Simulation summary

formula & system & method & nearest-neighbor Ru-Al distance (charge state +2) [Å] & nearest-neighbor Ru-Al distance (charge state +1) [Å] & nearest-neighbor Ru-Al distance (charge state 0) [Å] \\
\hline
luzonite AlGa$_{3}$As$_{4}$ & Ru$_{\mathrm{i}}$, an ordered alloy & DD-RSH-CAM & 2.56 & 2.53 & 2.50 \\